Calculated properties

compound; case; theory; remark; result
SiO2-covered Si(111); "Si atom (bonded to 1 F at 1.61 Å, 2 O at 1.63 Å and 1 Si at 2.32 Å; bonded to the added F; 1.3 Å into the amorphous SiO2 from the interface) at a Si dangling bond (backed by two O and one Si) with added F (charge 0; 1.6 Å into the amorphous SiO2 from the interface) in a stack"; HSE06 ΔSCF; "atoms' shifts narrowly missed their lab check; one small model of the interface; the frozen core made Si's shifts 12% too large in test molecules"; core-level Si 2p binding-energy shift (relative to the same atom without the defect) 1.01 eV
nitrided SiO2 on 4H-SiC(11-20); "Si atom (bonded to 1 H at 1.49 Å and 4 O at 1.67 to 1.75 Å; bonded to the added H; 3.5 Å into the amorphous SiO2 from the interface) at interstitial H (charge -1; 3.5 Å into the amorphous SiO2 from the interface) in a stack"; HSE06 ΔSCF; "atoms' shifts narrowly missed their lab check; one small model of the interface; the frozen core made Si's shifts 12% too large in test molecules; includes this model's interface dipole"; core-level Si 2p binding-energy shift (relative to the mean line inside the 4H-SiC without the defect) 0.60 eV
4H-SiC; complex of chlorine substituting for carbon and antisite carbon on the silicon sublattice, 4H polytype, charge +3, on the Si site with 4 C at 1.88 to 1.89 Å and the C site with 4 Si at 1.88 to 1.90 Å, atom: Si with 3 C at 1.82 Å and 1 Cl at 2.22 Å, 2.2 Å from the defect; r2SCAN ΔSCF; "such values missed their lab check; the frozen core may make Si's shifts 10 to 20% too large"; "core-level Si 2p binding-energy shift (relative to the same site in the perfect crystal) 1.95 eV; core-level Si 2p binding-energy shift (relative to the mean over Si's sites in the perfect crystal) 1.93 eV; initial-state part of the Si 2p shift (relative to the same site in the perfect crystal) 1.93 eV; final-state (screening) part of the Si 2p shift (relative to the same site in the perfect crystal) 0.02 eV"
o-Hf0.5Zr0.5O2(100)/a-SiO2 heterostructure; "Si atom (bonded to 4 O at 1.58 to 1.69 Å; 6.6 Å from the defect's centre; 0.9 Å into the amorphous SiO2 from the interface) at an O vacancy with added H (charge +3; 1.4 Å into the amorphous SiO2 from the interface) in a stack"; HSE06 ΔSCF; "atoms' shifts narrowly missed their lab check; one small model of the interface; the alloy is an ordered stand-in; includes a wider rearrangement of the stack; atoms move off their sites; the passivant doesn't stay bonded at the defect; the frozen core made Si's shifts 12% too large in test molecules"; core-level Si 2p binding-energy shift (relative to the same atom without the defect) 0.79 eV
heteroepitaxial Si0.75Ge0.25 on Si(001) constrained to the substrate's in-plane lattice constant; "Si atom (bonded to 1 H at 1.68 Å, 3 Si at 2.33 to 2.34 Å and 1 Ge at 2.57 Å; bonded to the added H; 7.8 Å into the Si0.75Ge0.25 from the other interface) at interstitial H (charge -1; 7.8 Å into the Si0.75Ge0.25 from the interface) in a stack"; HSE06 ΔSCF; "atoms' shifts narrowly missed their lab check; one small model of the interface; the frozen core made Si's shifts 12% too large in test molecules"; core-level Si 2p binding-energy shift (relative to the same atom without the defect) -0.42 eV
a-ZrO2 on a-SiO2; "Si atom (bonded to 3 O at 1.66 to 1.70 Å and 1 Zr at 2.88 Å; 1.4 Å from the defect's centre; 0.9 Å into the amorphous SiO2 from the interface) at an O vacancy (charge 0; 0.3 Å into the amorphous ZrO2 from the interface) in a stack"; PBEsol ΔSCF on HSE06 geometries; "atoms' shifts narrowly missed their lab check; one small model of the interface; the frozen core made Si's shifts 12% too large in test molecules"; "core-level Si 2p binding-energy shift (relative to the same atom without the defect) -1.28 eV; initial-state part of the Si 2p shift (relative to the same atom without the defect) -0.76 eV; final-state (screening) part of the Si 2p shift (relative to the same atom without the defect) -0.52 eV"
heteroepitaxial Si0.5Ge0.5 on Si(001) constrained to the substrate's in-plane lattice constant; "Si atom (bonded to 2 Si at 2.34 to 2.42 Å and 1 Ge at 2.42 Å; 2.0 Å from the defect's centre; 6.4 Å into the Si0.5Ge0.5 from the interface) at a Si vacancy (charge -2; 7.7 Å into the Si0.5Ge0.5 from the interface) in a stack"; PBEsol ΔSCF on HSE06 geometries; "atoms' shifts narrowly missed their lab check; one small model of the interface; not converged with the cell's size; the frozen core made Si's shifts 12% too large in test molecules"; "core-level Si 2p binding-energy shift (relative to the same atom without the defect) -0.80 eV; initial-state part of the Si 2p shift (relative to the same atom without the defect) -0.40 eV; final-state (screening) part of the Si 2p shift (relative to the same atom without the defect) -0.40 eV"
hexagonal BN; complex of a nitrogen-site vacancy and silicon substituting for boron, at the measured lattice, charge -2, atom: Si with 2 N at 1.93 to 1.96 Å and 3 B at 1.94 to 2.29 Å, part of the defect; HSE06 ΔSCF on r2SCAN geometries; "such values missed their lab check; the frozen core may make Si's shifts 10 to 20% too large"; core-level Si 2p binding-energy shift (relative to Si on B's site at charge +1) -6.39 eV